Simulation summary

tetragonal Ti5CuSb2 (I4/mcm) by PBEsol+DMFT at 600 K with a fixed double counting, paramagnetic => DMFT-calculated electronic gap of the paramagnet 0.0 eV, mass enhancement m*/m from DFT+DMFT 1.30, γ per formula unit (DMFT) 26.4 mJ/(mol K²), largest instantaneous local magnetic moment along one axis from DMFT 1.71 μB, largest long-lived local moment along one axis in paramagnetic DMFT 0.30 μB
tetragonal Co2ZnSi (P4/mmm) by PBEsol+DMFT at 600 K with a fixed double counting, paramagnetic => DMFT-calculated electronic gap of the paramagnet 0.0 eV, mass enhancement m*/m from DFT+DMFT 1.49, γ per formula unit (DMFT) 8.6 mJ/(mol K²), largest instantaneous local magnetic moment along one axis from DMFT 1.32 μB, largest long-lived local moment along one axis in paramagnetic DMFT 0.18 μB
orthorhombic Y3RhGe2 (Pnma) by PBEsol+DMFT at 600 K with a fixed double counting, paramagnetic => DMFT-calculated electronic gap of the paramagnet 0.0 eV, mass enhancement m*/m from DFT+DMFT 1.00, γ per formula unit (DMFT) 9.8 mJ/(mol K²), largest instantaneous local magnetic moment along one axis from DMFT 1.19 μB, largest long-lived local moment along one axis in paramagnetic DMFT 0.00 μB
orthorhombic Mn2Ni (Pnma) by r2SCAN+DMFT at 600 K with a fixed double counting, paramagnetic => DMFT-calculated electronic gap of the paramagnet 0.0 eV, largest instantaneous local magnetic moment along one axis from DMFT 3.57 μB, largest long-lived local moment along one axis in paramagnetic DMFT 3.36 μB
hexagonal Co3ZnGa2 (P6/mmm) by PBEsol+DMFT at 600 K with a fixed double counting, paramagnetic => DMFT-calculated electronic gap of the paramagnet 0.0 eV, mass enhancement m*/m from DFT+DMFT 1.94, γ per formula unit (DMFT) 57.5 mJ/(mol K²), largest instantaneous local magnetic moment along one axis from DMFT 1.48 μB, largest long-lived local moment along one axis in paramagnetic DMFT 0.60 μB
α-Co2Si, double counting: fixed, kelvin: 600 by r2SCAN+DMFT at 600 K with a fixed double counting, paramagnetic => DMFT-calculated electronic gap of the paramagnet 0.0 eV, largest long-lived local moment along one axis in paramagnetic DMFT 0.24 μB; vs experiment: Co2Si (Pnma): band gap = 0 eV (metallic, no gap)
tetragonal Cr9FeB6 (I4/m) by r2SCAN+DMFT at 600 K with a fixed double counting, paramagnetic => DMFT-calculated electronic gap of the paramagnet 0.0 eV, mass enhancement m*/m from DFT+DMFT 1.36, γ per formula unit (DMFT) 38.6 mJ/(mol K²), largest instantaneous local magnetic moment along one axis from DMFT 1.90 μB, largest long-lived local moment along one axis in paramagnetic DMFT 0.54 μB
orthorhombic Fe5Ga (Cmmm) by PBEsol+DMFT at 600 K with a fixed double counting, paramagnetic => DMFT-calculated electronic gap of the paramagnet 0.0 eV, largest instantaneous local magnetic moment along one axis from DMFT 2.56 μB, largest long-lived local moment along one axis in paramagnetic DMFT 2.21 μB
TiNb2C3 (Immm) by r2SCAN+DMFT at 600 K with a fixed double counting, paramagnetic => DMFT-calculated electronic gap of the paramagnet 0.0 eV, mass enhancement m*/m from DFT+DMFT 1.06, largest instantaneous local magnetic moment along one axis from DMFT 1.63 μB, largest long-lived local moment along one axis in paramagnetic DMFT 0.06 μB
tetragonal CoPb2 (I4/mcm) by PBEsol+DMFT at 600 K with a fixed double counting, paramagnetic => DMFT-calculated electronic gap of the paramagnet 0.0 eV, mass enhancement m*/m from DFT+DMFT 2.10, γ per formula unit (DMFT) 13.3 mJ/(mol K²), largest instantaneous local magnetic moment along one axis from DMFT 1.57 μB, largest long-lived local moment along one axis in paramagnetic DMFT 0.78 μB
rhombohedral Fe3Ge2 (R-3m) by r2SCAN+DMFT at 600 K with a fixed double counting, paramagnetic => DMFT-calculated electronic gap of the paramagnet 0.0 eV, largest instantaneous local magnetic moment along one axis from DMFT 2.10 μB, largest long-lived local moment along one axis in paramagnetic DMFT 1.30 μB
rhombohedral MgMn2SnO6 (R3), double counting: fixed, bands: pbesol, kelvin: 600 by PBEsol+DMFT at 600 K with a fixed double counting, paramagnetic => DMFT-calculated electronic gap of the paramagnet 1.46 eV, largest long-lived local moment along one axis in paramagnetic DMFT 4.72 μB, largest instantaneous local magnetic moment along one axis from DMFT 4.75 μB